First-principles data

crystal, symmetry, theory, result
FeRh2Pt, Pmm2, r2SCAN, Fermi-level density of states g(E_F) in the presence of SOC 1.13 per eV per atom; binding energy per atom relative to free atoms (SOC included) 5.19 eV atom⁻¹
HfTaCo2Ir2Zn2, P-4m2, r2SCAN, Fermi-level density of states g(E_F) in the presence of SOC 0.28 per eV per atom; binding energy per atom relative to free atoms (SOC included) 5.32 eV atom⁻¹
PdMg4Sb, "C2/c, No. 15", r2SCAN, Fermi-level density of states g(E_F) in the presence of SOC 0.27 per eV per atom
PtPd2Ti2, "Cmcm, No. 63", r2SCAN, Fermi-level density of states g(E_F) in the presence of SOC 0.59 per eV per atom
Al2Au2Zr, "P4/nmm, No. 129", r2SCAN, Fermi-level density of states g(E_F) in the presence of SOC 0.37 per eV per atom
ZnCuPtMg, "I-4m2, No. 119", r2SCAN, Fermi-level density of states g(E_F) in the presence of SOC 0.31 per eV per atom; binding energy per atom relative to free atoms (SOC included) 3.50 eV atom⁻¹
Ce2Ni7-type Co7Th2, -, r2SCAN, Fermi-level density of states g(E_F) in the presence of SOC 1.03 per eV per atom
InPtPdMn, "I-4m2, No. 119", r2SCAN, Fermi-level density of states g(E_F) in the presence of SOC 0.36 per eV per atom
SnTa4C2P, "P-6m2, No. 187", r2SCAN, Fermi-level density of states g(E_F) in the presence of SOC 0.36 per eV per atom
LaRuSn, Pnma, r2SCAN, Fermi-level density of states g(E_F) in the presence of SOC 0.66 per eV per atom
Os4Ce3Ge13, "P4_2mc, No. 105", r2SCAN, Fermi-level density of states g(E_F) in the presence of SOC 0.53 per eV per atom
AlZn2Te4, "P-42m, No. 111", r2SCAN+rVV10, Fermi-level density of states g(E_F) in the presence of SOC 0.64 per eV per atom
Ga2Au2ScSr, "P-3m1, No. 164", r2SCAN, Fermi-level density of states g(E_F) in the presence of SOC 0.43 per eV per atom
ThSbSe, "P4/nmm, No. 129", r2SCAN+rVV10, Fermi-level density of states g(E_F) in the presence of SOC 0.43 per eV per atom
RhSrSb, "Pnma, No. 62", r2SCAN, Fermi-level density of states g(E_F) in the presence of SOC 0.60 per eV per atom
AuLa4Br5, "C2/m, No. 12", r2SCAN+rVV10, Fermi-level density of states g(E_F) in the presence of SOC 0.45 per eV per atom